{"compound": "PdAu2Sn4", "space_group": "R-3m", "system": "+1% uniaxial strain along [0001]", "method": "HISS+SOC", "density of electronic states g(E) within roughly 0.2 eV on either side of the Fermi level [states/eV per atom]": 0.345, "E(ε) − E(0) [meV per atom]": 0.554, "tension-positive uniaxial stress [GPa]": 0.913}